Task: estimate the SevenNet-0 (machine-learned potential) result for PbSb2Te4 (I-4m2).
Answer: ΔHf -0.1 eV/atom

Task: estimate the DFT (PBEsol) result for copper platinum tungsten oxide (Cu2PtWO6) (No. 148) (lattice fixed to that of Cu2NiWO6) (remark: doubtful).
Answer: average nearest-neighbor distance 1.900 angstrom

Task: estimate the r2SCAN meta-GGA result for a two-dimensional structure of As (remark: doubtful: it relaxed to a cell whose proportions differ from the given one's by over 8%).
Answer: mean in-plane stiffness (2D Young's modulus) 40.69 N/m

Q: What does PET-MAD-S 1.6 (machine-learned potential) give for ordered In0.5Ga0.5Sb (No. 156) (+1.5% shear, axes [11-20] and [1-100]) (remark: without LO-TO splitting)?
A: The top zone-centre optical mode is 205 cm^-1.

Task: estimate the DFT (PBEsol) result for ordered Hf0.25Zr0.5Ti0.25O2 (No. 82).
Answer: theoretical electronic band gap 3.4 eV

Task: estimate the rev-vdW-DF2 result for VW3S5Se3 (No. 156) (ε_biax = +3% in the (0001) plane).
Answer: density of states within about 0.4 eV of the Fermi energy 0.184 states/eV per atom, spin polarization P close to the Fermi level -23.01 %, max. atomic spin moment ms 0.744 μB, strain energy Es 24.59 meV atom⁻¹ and average in-plane stress (tensile positive) 6.760 GPa

Q: What does DFT (PBE) give for MgZnW2O8 (P2) (-1% biaxial strain in the (001) plane)?
A: The first-shell Mg bond distance (max.) is 2.149 angstrom and the strain along the (001) plane normal is 0.740 %.

Q: What does RPBE give for lead bismuth niobium oxide (Pb2BiNbO6) (No. 123)?
A: The density of states within about 0.2 eV of the Fermi energy is 0.173 states/eV per atom.

Q: What does Stillinger-Weber (force field) give for ordered Hg0.5Cd0.5Se0.25S0.25Te0.5 (No. 25) (ε_biax = +1% in the (001) plane)?
A: The strain energy Es is 1.138 meV atom⁻¹ and the average in-plane stress (tensile positive) is 0.609 GPa.

Task: estimate the DFT (PBE) result for a two-dimensional structure of molybdenum rhenium selenide (MoReSe4).
Answer: work function Φ 4.3 eV

Q: What does PBE+D3(BJ) give for NbMo2S3Se3 (P3m1)?
A: The average volume per atom is 19 Å³ per atom.

Experimentally, SiO2 (amorphous) has an electron mass of 0.5 m_e (film, tunnelling effective mass, thermally grown thin oxide, Fowler-Nordheim tunnelling).
Q: What does r2SCAN+D4 give for alpha-quartz SiO2 (P3221) (+3.6% biaxial strain in the (0001) plane, other dimensions held)?
A: The electron effective mass is 0.51 m₀.

Q: What does DFT (PBEsol) give for hafnium vanadium carbide (Hf2VC3) (No. 164)?
A: The density ρ is 11.15 g/cc, the average nearest-neighbor distance is 2.207 angstrom, the cell parameter a is 3.154 angstrom, the c-axis lattice parameter is 7.679 angstrom and the ⟨dNN⟩ (V site, 6-fold coordination) is 2.146 angstrom.

Q: What does r2SCAN meta-GGA give for ordered Mg0.375Cd0.375Zn0.25O (No. 25)?
A: The theoretical electronic band gap is 1.4 eV.

Q: What does r2SCAN meta-GGA give for Zr2Rh intermetallic (No. 140)?
A: The density of states within about 0.2 eV of the Fermi energy is 1.291 states/eV per atom.

Task: estimate the DFT-LDA result for rutile NiF2 (P42/mnm) (+3% biaxial strain in the (001) plane) (remark: doubtful).
Answer: strain energy Es 7.662 meV atom⁻¹ and average in-plane stress (tensile positive) 3.955 GPa